{"formula": "tantalum disilicide", "sg": "C2/m", "xc": "DFT (LDA)", "D(E) averaged from about 0.2 eV below to about 0.2 eV above E_F [states/eV per atom]": 0.571}
{"formula": "LiOsI6", "sg": "R-3m", "case": "at 1 GPa", "xc": "DFT-r2SCAN", "a [Å]": 7.524, "lattice parameter c [Å]": 20.51, "theoretical density [g/cm3]": 4.748, "mean nearest-neighbour distance [Å]": 2.857, "average distance from the I site to its first coordination shell [Å]": 2.666}
{"formula": "Ti2KCsO12I2", "sg": "C2", "case": "+2.4% biaxial strain in the (001) plane", "xc": "DFT-HSE06", "longest K–X distance (X = first-shell neighbor) [Å]": 3.018, "relative change in the (001) interplanar spacing [%]": -2.608}
{"formula": "Co7Ru", "sg": "P-6m2", "xc": "DFT-r2SCAN", "formation enthalpy [eV per atom]": 0.08}